Calculated properties

- trigonal ZrNb₂MoS₈ (P3m1), neutral Mo_S (site 4 of 8), 36-atom cell: HISS (remark: doubtful: a label or description may not fit the structure that was computed) total spin moment ms of the cell 1.018 Bohr magnetons, largest atomic spin magnetic moment 2.218 Bohr magnetons
- hexagonal Zr₃TiWSi₃ (P-6c2), neutral Siᵢ, 32-atom cell, from the pure elements: OFR2 (remark: doubtful: it includes the strain energy of another functional's geometry) E_f 0.14 eV